a (10$\bar{1}$0)-oriented CoFe$_3$Ta$_2$ surface (P6$_3$/mmc) (thickness t = 12.2 Å) was studied in HSE03, where its total magnetic moment per atom equals 1.7 μ_B/atom.
The (111) surface of VCr (Fd-3m) (13.3 Å film) was studied in HSE06 hybrid DFT, where its electronic density of states near the Fermi level (within about 0.2 eV) equals 0.627 states/eV per atom.
a (001)-oriented CrMo surface (Fd$\bar{3}$m) (thickness t = 12.0 Å) was studied in HSE06 hybrid DFT (remark: doubtful), where its total magnetic moment per atom equals 0.4 μ_B/atom.
Within PBEsol+D3(BJ), a neutral Li$_{\mathrm{i}}$ center in BSeS (P$\bar{1}$) (supercell of 36 atoms) is found to have a cell spin magnetic moment of 1 μB and a largest local spin magnetic moment μ$_{spin}$ of 0.226 μB.
Within PET-OMat-S (machine-learned potential), Ni$_8$W (I4/mmm) is found to have a single-crystal elastic constant C44 of 131.3 GPa, a Poisson's ratio (Hill) of 0.311, an aggregate compressional wave velocity V$_P$ of 5.613 km s⁻¹, a transverse sound velocity v$_t$ of the polycrystalline aggregate of 2.942 km s⁻¹ and a Debye temperature from elastic wave velocities of 437.3 K.
Within AM05, a (110)-oriented Ge$_4$C surface (C2/m) (thickness t = 3.6 Å) is found to have a theoretical band gap of 0.0 eV.
Ga$_2$InRhSc$_4$ (R$\bar{3}$m) was studied in HSE06 hybrid DFT (remark: doubtful: it includes the strain energy of another functional's geometry), where its formation energy per atom equals -0.7 eV per atom.
The (110) surface of TaCoAl2 (P4/mmm) (6.0 Å film) was studied in r2SCAN meta-GGA, where its average nearest-neighbor distance equals 2.530 angstrom, its distance between the top and bottom atomic planes of the slab equals 4.074 angstrom and its minimum distance between any two atoms equals 2.425 angstrom.